| Crystal | Symmetry | Method | Bulk modulus [GPa] |
|---|---|---|---|
| yttrium manganese cobalt boride (YMnCo3B) | P6/mmm, #191 | r2SCAN | 133 |
| potassium trivanadate | P21/m, #11 | r²SCAN+rVV10 | 39 |
| Ca7Ru16VO48 | P-31m | r2SCAN | 114 |
| La3RuTl | P63/m | r2SCAN | 34 |
| zirconium aluminum sulfide (Zr4Al2S) | C2/m, #12 | r2SCAN | 119 |
| tulameenite (FePt2Cu) | - | r2SCAN | 221 |
| apatite-type Ba2La3Si3O12F | - | r2SCAN | 108 |
| intermetallic Ta2V3Ru | P63/mmc, #194 | r²SCAN+rVV10 | 239 |